Calculated properties

With r²SCAN+rVV10//rev-vdW-DF2, we obtain for AlCl3 at Al-terminated TiAl(110) (γ phase) precovered by 6.6 I per nm² (A = 1.37 nm²) (remark: the same calculation in rev-vdW-DF2 missed its lab check on clean surfaces; the surface itself rearranges; may include a further rebuilding of the surface; the slab's lower magnetic state isn't used) a chemisorption or physisorption energy (negative if bound) of -0.86 eV. Calculations on Zn on In's site beside a vacancy of Se in free-standing monolayer InSe with HSE06 (remark: a lower bound, as the guest's own compounds aren't counted; not checked against measurements) yield a formation energy E_f of the neutral defect in the In-rich limit, relative to hcp Zn of 1.55 eV and a formation energy E_f of the neutral defect in the Se-rich limit, relative to hcp Zn of 1.55 eV. With HSE06 on r²SCAN geometries, we obtain for an O atom (bonded to 1 In and 3 Zn at 1.96 to 2.11 Å) in amorphous In-Zn oxide (In:Zn = 1:1) (defect-free, quenched sample 6) (remark: such values missed their lab check; a learned potential made the glass) a ¹⁷O quadrupole coupling constant (C_Q) of 1.92 MHz. Calculations on an O atom (neighbours Ga at 1.87 Å (which has 4 O), Zn at 1.91 Å (3 O), In at 2.18 Å (5 O), In at 2.48 Å (6 O); 2.47 Å from the defect) at an O vacancy (charge +2; the missing O was bonded to 2 In, 1 Ga and 1 Zn; nearest metals In at 2.3 Å, In at 2.3 Å, Ga at 2.3 Å, Zn at 2.4 Å and Ga at 3.6 Å) in amorphous phase of In-Ga-Zn-O with 3:2:1 cation stoichiometry with LAK ΔSCF on r²SCAN geometries (remark: not checked against measurements; a learned potential made the glass; includes a lasting rearrangement of the glass; without the cell's charged background, about 0.2 eV higher per unit of positive charge) yield a ΔBE(O 1s) relative to the O mean in the defect-free film of 1.47 eV. Calculations on a free-standing (010) film of 6 cation layers cut from antipolar orthorhombic (Pbca) HfO2 (indexed on a 10.0 × 5.2 × 5.0 Å cell, with 2 HF taken up on each face per 50 Å² cell) with one-shot HSE06 on r²SCAN+rVV10 orbitals and geometries (remark: this method missed its lab check; sensitive to the arrangement of H; the k-mesh can miss a band edge) yield an ionisation energy from the bulk band edge (mean of both faces) of 8.61 eV. Calculations on [V(H2O)6]³⁺(aq) + C4H4O6²⁻(aq) ⇌ [V(C4H4O6)(H2O)4]⁺(aq) + 2 H2O (ligand, in any protonation state: L-tartrate) with ωB97M-V/C-PCM//B3LYP-D4 with no outer waters (remark: the same calculation in ωB97M-V/SMD missed its lab check) yield a log K for binding at 25 °C of 34.3. Calculations on an O atom (bonded to 2 In and 1 Ga; to 3 In and 1 Ga without the defect; 2.30 Å from the defect) at an O vacancy (charge 0; the missing O was bonded to 4 In; nearest metals In at 1.8 Å, In at 2.1 Å, In at 2.3 Å, In at 2.7 Å and Ga at 3.7 Å) in a-In-Ga-O (cation ratio In:Ga = 2:1) with HSE06 on r²SCAN geometries (remark: such values missed their lab check; a learned potential made the glass) yield a ¹⁷O quadrupole coupling constant (C_Q) of 5.31 MHz. Calculations on Ga silicate Si-O scission by F⁻(aq) (cluster model SiF3-OGa(OH)2(H2O)) (microsolvated by 3 extra waters, 1 mol/L etchant, associative route) with r²SCAN-D4/SMD//B3LYP-D4 (remark: this method missed its lab check; includes the metal's uptake of water; the metal may hold too few waters; forms with a further bridge, which can be much lower, were left out) yield a relative free energy ΔG of the adduct INT3 at 25 °C with the separated reactants as reference of -44.3 kJ mol⁻¹, a G(TS4) − G(separated reactants) for H transfer at 25 °C of -37.5 kJ mol⁻¹, a ΔG of adduct intermediate IM4 with respect to the separate reactants at 25 °C of -36.7 kJ mol⁻¹, a G(TS5, Si–O cleavage) − G(separated reactants) at 25 °C of -14.8 kJ mol⁻¹ and a product-complex free energy at 25 °C, referenced to the free reactants of -29.6 kJ mol⁻¹. Calculations on Al substituting for Hf (AlHf) in ordered Hf0.5Zr0.5O2 in Pc (M_tot = 2 μ_B at q = +1, M_tot = 1 μ_B at q = 0) with HSE06 (remark: the same atoms are lower as another defect; the host also self-traps holes; from an extrapolated curve; such barriers missed their lab check, and real ones can be far lower) yield a classical barrier to hole trapping by the defect in charge state 0, from configuration-coordinate curves of 0.10 eV and a Marcus activation energy for hole capture by the defect in charge state 0 of 0.11 eV. With RPBE at r²SCAN's lattice, we obtain for P substituting for Si paired with Ti substituting for Hf (PSi–TiHf) in zircon-type HfSiO4 (charge -1, Cs symmetry, local vibrational mode: the only one, mainly a stretch of O-P) (remark: its lab check passed, but had no case like this; may lie within the host's longitudinal optical band) a harm. freq. of 1141 cm^-1. Calculations on thermal ALD of HfSi on Si-terminated HfSi(210) (axes b < c < a) from HfCp2Cl2, then SiH3N(CH3)2 (doses: 10 Pa for 2 s then 100 Pa for 10 s, with 5 s purges) with a mean-field microkinetic model on RPBE//rev-vdW-DF2 (worse than guessing on published processes) (remark: this model missed its lab check; the model has no sink for the precursor's carbon, so any that stays limits growth; no growth of HfSi, with solid C favoured; that may be false, as this functional puts deposition too far uphill) yield a net areal density of Hf atoms added per cycle at 300 °C of 0.00 atoms/nm², a net areal density of Si atoms added per cycle at 300 °C of 0.00 atoms/nm², a net areal density of Hf atoms added per cycle at 400 °C of 0.0059 atoms/nm² and a net areal density of Si atoms added per cycle at 400 °C of 0.012 atoms/nm². With RPBE, we obtain for Al diffusion along the coincidence interface of Cu(111) with bcc Ta(110) (14:10 surface unit cells, twist angle 10.2°, in-plane strain in Ta of 3.1% and -2.7%) (remark: the same calculation in r2SCAN missed its lab check; an idealized interface) an excess energy of Al on a substitutional site over the most favorable Al configuration there of 0.00 eV and a relative energy of the substitutional Al–vacancy pair on Cu sites, referenced to the most stable Al state there of 0.53 eV. With B3LYP-D4/C-PCM, we obtain for the first intermediate in the aqueous cleavage of the Si-O bond of Si(OH)3-OAs(OH)2 (a cluster model of arsenic-doped oxide) by two HF (3 further explicit waters, etchant at 1 mol/L, its parts already together, associative path; at this point: adduct) an interatomic distance r(Si-O) for the bond to the departing group of 1.674 angstrom, a new Si–F bond length of 1.744 angstrom and an entering group–reaction centre–leaving group bond angle of 91 degrees. With LAK on r²SCAN geometries, we obtain for an O atom (bonded to 1 In, 1 Ga and 1 Zn; 3.79 Å from the defect) at interstitial H (charge -1; as H on metal; nearest metals Zn at 1.7 Å, Zn at 1.7 Å, Zn at 3.1 Å, Zn at 3.1 Å and Zn at 3.3 Å) in amorphous phase of In-Ga-Zn-O with 1:3:6 cation stoichiometry (remark: such values missed their lab check; a learned potential made the glass; usually not the lowest form at this charge) a ¹⁷O quadrupole coupling constant (C_Q) of 4.94 MHz. With HISS, we obtain for substitutional Zn paired with a Cu interstitial defect (Zn_Si–Cu_i) in diamond cubic Si (M_tot = 1 μ_B at q = 0, M_tot = 0 μ_B at q = -1) (remark: such values missed their lab check) a vertical emission energy for radiative capture of an electron by the defect in charge state 0 of 0.75 eV, a vertical optical transition energy for electron ionization at q = -1 of 1.06 eV, a vertical emission energy for radiative capture of a hole by the defect in charge state -1 of 0.36 eV and a vertical optical ionization energy, hole to the valence band, initial charge state 0 of 0.67 eV. Calculations on interstitial O near the interface of amorphous HfO2 on amorphous In2O3 (1.0 Å into the amorphous In2O3 from interface 1, bonded to 1 Hf + 2 In at charge +2, bonded to 2 Hf + 2 In at charge -2) with HISS (remark: one site in one model; a metastable level in HSE06; the glass itself may hold the carrier; the defect moves or rebonds away from this site; not converged with the cell's size; its depth differs with its charge; the same calculation in HSE06 missed its lab check) yield an E(0/-1) − EV, with EV of amorphous In2O3 of 2.81 eV. Calculations on the removal of one surface atom as SiHF2(g) on H-terminated 4H-SiC(0001) (one H per top Si atom) after adsorption of 4.1 HF per nm² (cell area 0.98 nm²) with HSE06//r²SCAN+rVV10 (remark: not checked against measurements; a rebuilt layer, which a real surface needn't reach; an upper bound; on the hexagonally stacked one of this polytype's two terraces) yield a minimum removal energy over the sites sampled, any ligands coming from the surface of 3.89 eV. With rev-vdW-DF2, we obtain for CHCCHCHCHO adsorbed on the Pt(111) surface (remark: this method missed its lab check) a chemisorption or physisorption energy (negative if bound) of -3.29 eV and a ΔEf (vs. CH4(g), H2O(g), H2(g)) of 5.82 eV. Calculations on TaAl3 in I4/mmm (D022 structure, [101] tensile loading, all other stress components relaxed to zero) with r2SCAN (remark: not checked against measurements) yield an engineering strain at the peak of the tensile stress–strain curve of 15 %. With r²SCAN + T-matrix and Boltzmann transport, we obtain for Ir substituting for Si (IrSi) in beta-Si3N4 in P6_3/m (defects of charge +1 at 1×10²⁰ cm⁻³, no scattering by free electrons or holes, mean over crystal directions) (remark: this method missed its lab check on dopants that give free carriers; the defect's scattering is probably a little low; this method makes the pure crystal's conductivity far too high) an additional thermal resistivity at 300 K of 14 m K/kW. Calculations on an O atom (bonded to 2 Ga and 2 Zn; 2.67 Å from the defect) at interstitial H (charge -1; as H on metal; nearest metals Ga at 1.6 Å, Zn at 2.1 Å, Ga at 2.9 Å, Zn at 3.0 Å and Zn at 3.3 Å) in a-Ga-Zn-O (cation ratio Ga:Zn = 1:1) with r2SCAN (remark: such values missed their lab check; a learned potential made the glass; usually not the lowest form at this charge; the sign means little, as η is near 1) yield a ¹⁷O quadrupole coupling constant (C_Q) of -3.14 MHz and an asymmetry parameter η of the electric field gradient tensor of 0.95. Calculations on the reaction AlH3(N(CH3)3)* → AlH2(N(CH3)3)* + H* on Al/Ni-terminated NiAl(110) precovered with 3.7 (Cp) per nm² (1.64 nm² cell) with RPBE//rev-vdW-DF2 (remark: the layer rearranges into a higher form than its reference, and a lower one may exist) yield a transition-state level on the energy profile, with the gas-phase reactant as zero of 0.24 eV. With RPBE, we obtain for the Σ3 (111)[1-10] symmetric tilt grain boundary in fluorite CoSi2 (0 K tensile test along the GB normal without lateral cell relaxation, 450 eV cutoff, 30-site bicrystal with a minimum width of 3.8 Å and a boundary every 15 Å) (remark: not checked against measurements; a lower structure of the boundary may exist; the cell has a further fault beside this boundary; usually a few % past an instability) a theoretical tensile strength (peak normal stress) of 24.6 GPa. Calculations on the reaction Zn* + 2 F* + en(g) → Zn vacancy + ZnF2(en)(g) (en = ethylenediamine) at a top Zn atom (originally bonded to 5 F) on (110) ZnF2 surface (cell area 1.65 nm²) with RPBE//r²SCAN+rVV10 (remark: not checked against measurements) yield an overall reaction energy per atom removed of 0.76 eV.